First-principles data

Ga$_2$In$_2$SSe$_3$, isolated sheet, +1.5% biaxial strain in its plane
functional: HSE06@PBE
remark: doubtful
ionization energy: 6.35 eV

TlMnF3 (Pm-3m)
functional: r²SCAN
lattice parameter a: 4.229 Å
D$_{calc}$: 6.943 g/cm3
average distance from each atom to its closest neighbor: 2.290 Å
shortest Tl nearest-neighbour distance: 2.991 Å
longest Tl bond length in the first coordination shell: 2.991 Å
experiment: a = 4.238 Å (cubic perovskite, 60 K), density 6.79 g/cm³ (cubic perovskite)

LiNaTe$_2$ (P6$_3$/mmc, hexagonal)
functional: PBEsol
average DOS within approximately ±0.2 eV of the Fermi level: 0.114 states/eV per atom

Sc$_2$Sb$_2$Se$_3$Te$_3$ (R3m, rhombohedral)
functional: PBE+D3(BJ)
remark: doubtful: the gap is so narrow that the bands may be crossed or inverted
calculated band gap: 0.09 eV

Zn$_5$CdSTe$_5$ (P3m1, trigonal)
functional: r²SCAN
V/N: 28.1 Å³/atom

PtNi$_7$ (Fm$\bar{3}$m, cubic)
functional: WC
average DOS within approximately ±0.2 eV of the Fermi level: 1.638 states/eV per atom
spin polarization around the Fermi energy: -76.49 %
maximum local spin moment: 0.787 μ_B

CdZnS2 (P3m1), +1% biaxial strain in the (0001) plane
functional: PBEsol
strain perpendicular to the (0001) plane: -0.743 %

GaFe$_2$InO$_6$ (P$\bar{3}$m1, trigonal), -1.5% biaxial strain in the (10-10) plane
functional: PBE
spin polarization around the Fermi energy: -80.29 %
maximum local spin moment: 2.355 μ_B
half-trace of the in-plane stress tensor (compression negative): 0.855 GPa

TiGeO$_4$ (Cmmm, orthorhombic), on the lattice of SnGeO4
functional: PBEsol
bulk modulus B: 158 GPa

LaLuO$_3$ (lanthanum lutetium oxide) (P3m1, trigonal)
functional: PBE
lowest zone-centre optic mode frequency (negative when imaginary): 93.94 1/cm
average high-frequency dielectric constant: 4.499
orientationally averaged refractive index in the long-wavelength limit: 2.121
optical anisotropy Δn (n$_e$ − n$_o$): -0.043

rock-salt HfC (Fm-3m)
functional: PBE
remark: without LO-TO splitting
ω$_{max}$(Γ): 424 1/cm

VTiNb$_2$O$_8$ (Pmmm, orthorhombic)
functional: PBE
formation energy per atom: -2.64 eV per atom

InBN$_2$ (P3m1, trigonal), on the lattice of GaBN2
functional: r²SCAN
m$_h$* (harmonic average over directions): 0.684 m_e

Ag$_2$La (P6/mmm, hexagonal)
functional: r²SCAN
calculated band gap: 0.00 eV

NbFeSb (F-43m)
functional: r²SCAN
remark: without LO-TO splitting
ω$_{max}$(Γ): 266 1/cm

GaIn$_3$Pt$_2$ (P$\bar{4}$m2, tetragonal)
functional: LDA
formation energy per atom: -0.49 eV per atom

SnS2, sheet, +3% biaxial strain in its plane
functional: PBEsol
calculated band gap: 1.60 eV

β-NaFeO2-type zinc germanium dinitride, +2% biaxial strain in the (001) plane, other dimensions held
functional: MACE-MPA-0 (machine-learned potential)
strain energy E$_s$: 12.15 meV atom⁻¹
half-trace of the in-plane stress tensor (compression negative): 7.801 GPa

AlGaNP (R3m, rhombohedral), at 2.5 GPa
functional: PBEsol
lowest zone-centre optic mode frequency (negative when imaginary): 116.0 1/cm

C (Fd-3m), -0.5% biaxial strain in the (001) plane
functional: PBE+D4
lowest zone-centre optic mode frequency (negative when imaginary): 1314 1/cm
average high-frequency dielectric constant: 5.819
orientationally averaged refractive index in the long-wavelength limit: 2.412
optical anisotropy Δn (n$_e$ − n$_o$): 0.015
experiment: unstrained C (diamond, Fd-3m): electronic permittivity 5.66 (square of optical refractive index), refractive index 2.42 (visible light); unstrained C (graphite, P63/mmc): size of the birefringence 0.5 (single crystal)

GeTiO$_3$ (Amm2, orthorhombic)
functional: MS2
calculated direct band gap: 2.585 eV

Sn$_2$Hg$_3$Ag$_3$ (Pmm2, orthorhombic)
functional: PET-OMAD-S (machine-learned potential)
Hill-averaged shear modulus G$_H$: 7.70 GPa
Young's modulus (Voigt–Reuss–Hill average): 22.24 GPa

LiNO2 (Imm2)
functional: PBEsol
V/N: 10.1 Å³/atom

TiZr$_6$Te$_2$ (P$\bar{6}$2m, hexagonal)
functional: MACE-MPA-0 (machine-learned potential)
bulk modulus B: 107 GPa

CdMgSTe (P3m1, trigonal), +2% biaxial strain in the (0001) plane
functional: PW91
strain energy E$_s$: 4.931 meV atom⁻¹
half-trace of the in-plane stress tensor (compression negative): 1.326 GPa

Sc2Se3 (Pnma)
functional: PBE0
calculated direct band gap: 1.732 eV
experiment: Sc2Se3 (Fddd): band gap 2.13 eV

TiHfSr$_2$O$_6$ (Pmm2, orthorhombic), -2.4% biaxial strain in the (001) plane
functional: PBEsol
lattice parameter a: 3.914 Å
lattice parameter b: 7.742 Å
cell parameter along the c axis: 4.173 Å
D$_{calc}$: 6.534 g/cm3
average distance from each atom to its closest neighbor: 2.053 Å
shortest Ti nearest-neighbour distance: 1.820 Å

CrW$_2$O$_9$ (P$\bar{3}$m1, trigonal)
functional: PBE
remark: doubtful: it includes the strain energy of another functional's geometry
formation energy per atom: -1.88 eV per atom

Ga$_2$InSc$_2$N$_5$ (R$\bar{3}$m, rhombohedral)
functional: optB88-vdW
electron effective mass m*: 0.33 m_e

AlFeDy$_3$S$_7$ (P6$_3$, hexagonal)
functional: PBE
remark: 4f levels left out
calculated k-mesh bandgap (can be wider than the actual bandgap, values under 0.1 eV given as 0): 0.51 eV

HfZrGeO6 (P3m1)
functional: CHGNet 0.3.0 (machine-learned potential)
lowest zone-centre optic mode frequency (negative when imaginary): 33.69 1/cm

SiO$_2$ (silicon(IV) oxide) (Pna2$_1$, orthorhombic), -3% biaxial strain in the (001) plane
functional: PBE
lattice parameter a: 4.979 Å
lattice parameter b: 6.897 Å
cell parameter along the c axis: 5.101 Å
D$_{calc}$: 2.278 g/cm3
average distance from each atom to its closest neighbor: 1.624 Å
shortest Si nearest-neighbour distance: 1.623 Å
experiment: unstrained SiO2 (hexagonal quartz-like): density 2.65 g/cm³